Simulation summary

Ag substituting for Zn (site 3 of 4) in BeZn4S3Te2 in R3m (6.25% Ag) was studied in LDA (remark: doubtful: the moment doesn't fit the electron count, so bands are partly filled on this k-mesh), where its net spin moment of the cell equals 0.559 μB and its largest spin moment on one atom equals 0.076 μB. Within r2SCAN, a 2D slab of rhombohedral Ge2O3 in R-3 (layer number N = 1) is found to have a computed smallest direct gap of 4.415 eV. monoclinic Mg4CdGeS4Te2 in Cm was studied in r2SCAN, where its hole mass (harmonic mean over directions) equals 0.341 m_e and its energy of mixing from Mg2CdS2Te and Mg2GeS2Te in the P3m1 structure equals -8.224 meV/atom. The (11-20) facet of rhombohedral Mg2Cd3S4Te in R3m (4.2 Å thin film) was studied in HISS, where its computed smallest direct gap equals 3.676 eV. Mo on the Ti site (site 1 of 3) in tetragonal HfTi3C2N2 in P4mm (1 out of 12) was studied in HSE06 (remark: doubtful: it includes the strain energy of another functional's geometry), where its substitution energy equals 3.2 eV. A neutral Hf vacancy (site 2 of 4) in Hf7C3 in R-3m (30-atom cell) was studied in optB86b-vdW, where its density of states within about 0.4 eV of the Fermi level equals 0.686 states/eV per atom. Within PET-OMat-S (machine-learned potential), the (110) surface of MgTi4Rh5 in P4/mmm (4.4 Å film) is found to have a surface energy of 1.6 J/m². monoclinic SrSnS2 in P21/m was studied in PBEsol, where its transverse speed of sound in a polycrystal equals 2.357 km/s and its elastic Debye temperature equals 265.1 K. Within PBEsol, rhombohedral YTaN2 in R-3m is found to have a bulk modulus of 257 GPa. Within PBEsol, a (0001)-cut slab of Rh2Pd3 (around 11 Å thick, {111} surface in the parent cubic setting, substitutional Ru on the outermost Rh sites) is found to have a mean distance to the nearest neighbour of 2.656 Å, a height between the outermost atoms of 8.805 Å and a distance from a replaced site to the nearest atom of the rest of the film of 2.641 Å. Neutral antisite Ni on the Co sublattice (site 2 of 2) in tetragonal Co2NiAl in I-4m2 (32-atom simulation cell) was studied in PBEsol, where its density of states within about 0.4 eV of the Fermi level equals 1.029 states/eV per atom, its spin polarisation near the Fermi level equals -49.91 %, its net spin moment of the cell equals 20.29 μB and its largest spin moment on one atom equals 1.471 μB. The (010) facet of monoclinic Cu2CdGeS3Te in Cm (11.9 Å thin film) was studied in HISS+SOC, where its computed band gap equals 2.4 eV.